Calculated properties

RuAl intermetallic in Pm-3m (pure shear stress on the (110) plane in the [001] direction) was studied in GGA-PBEsol, where its true shear stress (at 1.4% shear strain) equals 1.88 GPa, its true shear stress (at 3.5% shear strain) equals 4.67 GPa, its true shear stress (at 7% shear strain) equals 9.02 GPa, its true shear stress (at 10.5% shear strain) equals 12.8 GPa, its true shear stress (at 14% shear strain) equals 15.6 GPa and its true shear stress (at 17.5% shear strain) equals 17.6 GPa.

Substitutional iron on the silicon site in 4H-SiC (4H polytype, charge +2, spin 1, on the hexagonal site of Si, about C3v symmetry, nucleus: Si with 4 C at 1.87 to 1.93 Å, 3.11 Å from the atom with the most spin, mean of 3 alike) was studied in HSE06 hybrid DFT (remark: may be spin-contaminated; the isotropic part lacks core polarization), where its isotropic ²⁹Si hyperfine coupling a equals -9.67 MHz and its axial ²⁹Si hyperfine coupling b (A∥ = a + 2b) equals -1.18 MHz.